Simulation summary

crystal & system & theory & remark & result \\
\hline
amorphous In-Ga-Zn-O (In:Ga:Zn = 4:2:3) & Zn atom (bonded to 4 O; 3.67 Å from the defect) at an O vacancy (charge 0; the missing O was bonded to 3 In and 1 Zn; nearest metals In at 1.9 Å, In at 2.2 Å, Zn at 2.3 Å, In at 2.3 Å and Zn at 3.2 Å) & LAK on r²SCAN geometries & such values missed their lab check; a learned potential made the glass; it may ionize in a larger cell & ⁶⁷Zn NQCC (C_Q) 16.0 MHz \\
amorphous InGaZnO4 (cooled at 3 K/ps) & Zn atom (bonded to 4 O; 3.62 Å from the defect) at an O vacancy (charge 0; the missing O was bonded to 2 Ga and 1 Zn; nearest metals Zn at 1.4 Å, Ga at 1.6 Å, Ga at 2.6 Å, Ga at 3.2 Å and Zn at 3.5 Å) & DFT-r2SCAN & such values missed their lab check; a learned potential made the glass & ⁶⁷Zn NQCC (C_Q) 9.5 MHz; asymmetry η$_Q$ of the quadrupole coupling tensor 0.35 \\
amorphous In-Zn-O with In:Zn = 1:3 & Zn atom (bonded to 4 O; 3.93 Å from the defect) at an O vacancy holding one H (charge +1; as H on metal; the missing O was bonded to 3 In and 1 Zn; nearest metals Zn at 2.0 Å, In at 2.1 Å, In at 2.2 Å, In at 2.7 Å and Zn at 2.8 Å) & DFT-r2SCAN & such values missed their lab check; a learned potential made the glass & ⁶⁷Zn NQCC (C_Q) -24.3 MHz; asymmetry η$_Q$ of the quadrupole coupling tensor 0.55 \\
amorphous In-Ga-Zn-O (In:Ga:Zn = 2:1:2) & Zn atom (bonded to 5 O; 3.98 Å from the defect) at an O vacancy (charge 0; the missing O was bonded to 2 In and 2 Zn; nearest metals Zn at 1.8 Å, In at 1.9 Å, Zn at 2.2 Å, In at 2.5 Å and In at 2.9 Å) & LAK on r²SCAN geometries & such values missed their lab check; a learned potential made the glass; it may ionize in a larger cell & ⁶⁷Zn NQCC (C_Q) 11.8 MHz \\
amorphous In-Ga-Zn-O (In:Ga:Zn = 2:1:1) & Zn atom (bonded to 4 O at 1.92 to 2.13 Å), defect-free, quenched sample 6 & LAK on r²SCAN geometries & such values missed their lab check; a learned potential made the glass; the sign means little, as η is near 1 & ⁶⁷Zn NQCC (C_Q) 27.2 MHz \\
amorphous In-Ga-Zn-O (In:Ga:Zn = 3:1:2) & Zn atom (bonded to 4 O at 1.90 to 2.02 Å), defect-free, quenched sample 3 & DFT-r2SCAN & such values missed their lab check; a learned potential made the glass & ⁶⁷Zn NQCC (C_Q) 17.2 MHz; asymmetry η$_Q$ of the quadrupole coupling tensor 0.40 \\
amorphous In-Zn-O with In:Zn = 1:2 & Zn atom (bonded to 4 O; 3.86 Å from the defect) at an O vacancy holding two H (charge +2; as one H on metal and a hydroxyl; the missing O was bonded to 2 In and 2 Zn; nearest metals Zn at 1.9 Å, In at 2.0 Å, In at 2.3 Å, Zn at 3.0 Å and Zn at 3.5 Å) & HSE06 on r²SCAN geometries & such values missed their lab check; a learned potential made the glass & ⁶⁷Zn NQCC (C_Q) 18.5 MHz \\
amorphous In-Ga-Zn-O (In:Ga:Zn = 1:1:4) & Zn atom (bonded to 4 O; 2.28 Å from the defect) at an O vacancy holding two H (charge +2; as one H on metal and a hydroxyl; the missing O was bonded to 4 Zn; nearest metals Zn at 2.0 Å, Zn at 2.3 Å, Zn at 2.3 Å, Zn at 2.3 Å and Zn at 3.5 Å) & LAK on r²SCAN geometries & such values missed their lab check; a learned potential made the glass & ⁶⁷Zn NQCC (C_Q) 38.5 MHz \\
amorphous In-Zn-O with In:Zn = 1:5 & Zn atom (bonded to 5 O; to 4 O without the defect; 2.73 Å from the defect) at interstitial H (charge +1; as a hydroxyl; nearest metals Zn at 2.4 Å, Zn at 2.5 Å, Zn at 2.6 Å, Zn at 2.6 Å and Zn at 2.7 Å) & LAK on r²SCAN geometries & such values missed their lab check; a learned potential made the glass; includes a lasting rearrangement of the glass & ⁶⁷Zn NQCC (C_Q) 14.4 MHz \\
amorphous In-Ga-Zn oxide (In:Ga:Zn = 1:3:6) & Zn atom (bonded to 4 O at 1.91 to 1.98 Å), defect-free, quenched sample 1 & LAK on r²SCAN geometries & such values missed their lab check; a learned potential made the glass & ⁶⁷Zn NQCC (C_Q) -14.8 MHz \\
amorphous In-Ga-Zn-O (In:Ga:Zn = 2:1:3) & Zn atom (bonded to 5 O; 3.68 Å from the defect) at an O vacancy (charge +2; the missing O was bonded to 1 In, 1 Ga and 2 Zn; nearest metals Zn at 2.1 Å, Zn at 2.2 Å, In at 2.4 Å, Ga at 2.5 Å and In at 3.0 Å) & HSE06 on r²SCAN geometries & such values missed their lab check; a learned potential made the glass & ⁶⁷Zn NQCC (C_Q) 14.3 MHz \\
amorphous In-Ga-Zn-O (In:Ga:Zn = 1:1:2) & Zn atom (bonded to 4 O; to 3 O without the defect; 3.69 Å from the defect) at interstitial H (charge -1; as H on metal; nearest metals Zn at 1.7 Å, Zn at 1.8 Å, Ga at 2.2 Å, Zn at 2.9 Å and Zn at 3.1 Å) & HSE06 on r²SCAN geometries & such values missed their lab check; a learned potential made the glass; usually not the lowest form at this charge; includes a lasting rearrangement of the glass & ⁶⁷Zn NQCC (C_Q) -22.6 MHz \\
amorphous In-Ga-Zn-O (In:Ga:Zn = 3:2:1) & Zn atom (bonded to 4 O; 3.75 Å from the defect) at an O vacancy holding one H (charge +1; as H on metal; the missing O was bonded to 3 In and 1 Ga; nearest metals Ga at 2.1 Å, In at 2.2 Å, In at 2.3 Å, In at 2.6 Å and Zn at 3.6 Å) & HSE06 on r²SCAN geometries & such values missed their lab check; a learned potential made the glass & ⁶⁷Zn NQCC (C_Q) 25.1 MHz \\
amorphous In-Ga-Zn-O (In:Ga:Zn = 1:3:2) & Zn atom (bonded to 4 O; 2.91 Å from the defect) at interstitial H (charge -1; as H on metal; nearest metals In at 1.8 Å, Zn at 2.2 Å, Zn at 2.9 Å, Zn at 2.9 Å and Ga at 3.1 Å) & HSE06 on r²SCAN geometries & such values missed their lab check; a learned potential made the glass; usually not the lowest form at this charge; includes a lasting rearrangement of the glass & ⁶⁷Zn NQCC (C_Q) 22.3 MHz \\
amorphous In-Ga-Zn-O (In:Ga:Zn = 5:1:6) & Zn atom (bonded to 4 O at 1.90 to 2.01 Å) (the lower in coupling of 2 such), defect-free, quenched sample 4 & r²SCAN with semicore states & such values missed their lab check; a learned potential made the glass; the sign means little, as η is near 1 & ⁶⁷Zn NQCC (C_Q) -21.0 MHz \\
amorphous In-Ga-Zn oxide (In:Ga:Zn = 3:1:1) & Zn atom (bonded to 3 O; to 4 O without the defect; 2.00 Å from the defect) at an O vacancy (charge 0; the missing O was bonded to 1 In and 3 Zn; nearest metals In at 1.2 Å, Zn at 2.0 Å, Zn at 2.4 Å, Zn at 2.8 Å and Zn at 3.3 Å) & DFT-r2SCAN & such values missed their lab check; a learned potential made the glass & ⁶⁷Zn NQCC (C_Q) 20.6 MHz; asymmetry η$_Q$ of the quadrupole coupling tensor 0.42 \\
amorphous In-Ga-Zn-O (In:Ga:Zn = 5:1:3) & Zn atom (bonded to 4 O at 1.89 to 2.00 Å), defect-free, quenched sample 2 & r²SCAN with semicore states & such values missed their lab check; a learned potential made the glass & ⁶⁷Zn NQCC (C_Q) 21.4 MHz \\